{"compound": "Fe2RuOsP8", "space_group": "C2/m", "method": "RPA@r²SCAN", "ΔH_mix relative to RuFeP4 (P2/m) and OsFeP4 (P2/m) [meV per atom]": -1.870}
{"compound": "zincblende GaSb", "system": "at 4 gigapascals", "method": "PET-OMAD-S (machine-learned potential)", "compression modulus [GPa]": 67, "observed": "GaSb (F-43m) at ambient pressure: bulk modulus = 55 GPa (crystalline)"}